Simulation summary

According to PBEsol, V3Al2N [P4132] (+3% biaxial strain in the (001) plane, other dimensions held) has an average DOS within approximately ±0.4 eV of the Fermi level of 0.660 states/eV per atom, a strain-induced change in total energy of 29.77 meV/atom and a half-trace of the in-plane stress tensor (compression negative) of 12.70 GPa.

At the PBEsol level, LiVF4 [I41md] (remark: doubtful) shows an average DOS within approximately ±0.4 eV of the Fermi level of 0.510 states/eV per atom and a DOS spin polarization near EF of 100 %.

According to PBEsol, HfTaTi2O8 [Pmmm] (+1% biaxial strain in the (001) plane) has an average DOS within approximately ±0.4 eV of the Fermi level of 0.448 states/eV per atom, a DOS spin polarization near EF of 29.29 %, a largest atomic spin magnetic moment of 0.383 μ_B, a strain-induced change in total energy of 3.683 meV/atom and a half-trace of the in-plane stress tensor (compression negative) of 5.475 GPa.

According to SCAN, WMo2N3 [P-3m1, No. 164] has an average DOS within approximately ±0.4 eV of the Fermi level of 0.445 states/eV per atom.

According to r2SCAN, V4S7Se [R3m, No. 160] has an average DOS within approximately ±0.4 eV of the Fermi level of 0.464 states/eV per atom, a DOS spin polarization near EF of 70.43 % and a largest atomic spin magnetic moment of 1.103 μ_B.

At the PBEsol level, Hf2Ta [P3m1, No. 156] (on the lattice of Ti2Ta) shows an average DOS within approximately ±0.4 eV of the Fermi level of 1.282 states/eV per atom.

At the WC level, W3HfO8 [P2/m] shows an average DOS within approximately ±0.4 eV of the Fermi level of 0.408 states/eV per atom.

According to PBE, VO2 [I4/m] (at 5 GPa) (remark: doubtful: the average over energy may be far from the value at the Fermi level itself, and can even change the other way) has an average DOS within approximately ±0.4 eV of the Fermi level of 0.456 states/eV per atom and a DOS spin polarization near EF of 88.82 %.

At the PBE level, RuCuAl12 [Amm2, No. 38] (at 5 GPa) shows an average DOS within approximately ±0.4 eV of the Fermi level of 0.406 states/eV per atom.

At the WC level, WMo5N6 [C2/m, No. 12] shows an average DOS within approximately ±0.4 eV of the Fermi level of 0.483 states/eV per atom.

At the GFN1-xTB (tight binding) level, NbW2MoS8 [Pmm2, No. 25] (+2% biaxial strain in the (010) plane) shows an average DOS within approximately ±0.4 eV of the Fermi level of 0.313 states/eV per atom, a strain-induced change in total energy of 8.356 meV/atom and a half-trace of the in-plane stress tensor (compression negative) of 3.583 GPa.

According to GFN1-xTB (tight binding), TaNb3S4Se4 [P3m1, No. 156] has an average DOS within approximately ±0.4 eV of the Fermi level of 0.985 states/eV per atom.

According to PBEsol, WPtSi [Pnma, No. 62] (on the lattice of TiPtSi) has an average DOS within approximately ±0.4 eV of the Fermi level of 0.580 states/eV per atom.

At the WC level, B2 MnAu [Pm-3m, No. 221] (-1.5% biaxial strain in the (111) plane) shows an average DOS within approximately ±0.4 eV of the Fermi level of 0.591 states/eV per atom and a largest atomic spin magnetic moment of 3.878 μ_B. In experiments on unstrained MnAu (distorted CsCl type, P4/mmm), the ordered moment is 3.5 μB (for Mn).

According to optB88-vdW, WMoTe4 [Pmn21] (+1% biaxial strain in the (001) plane, other dimensions held) (remark: doubtful: the cells may differ in a second way, such as a distortion that only some of them made, so their differences needn't come from the stated change) has an average DOS within approximately ±0.4 eV of the Fermi level of 0.336 states/eV per atom.

At the WC level, Nb5Mn5Si6 [P31m, No. 157] (at 6 GPa) shows an average DOS within approximately ±0.4 eV of the Fermi level of 0.809 states/eV per atom, a DOS spin polarization near EF of -5.66 % and a largest atomic spin magnetic moment of 2.320 μ_B.